Simulation summary

Q: What does hybrid DFT (HSE06) give for tetragonal AgAsN$_{2}$ [I$\bar{4}$2d]?
A: The calculated band gap is 1.95 eV.

Task: estimate the hybrid DFT (HSE06) result for cubic Rb$_{2}$LiAlF$_{6}$ [Fm$\bar{3}$m].
Answer: calculated band gap 9.76 eV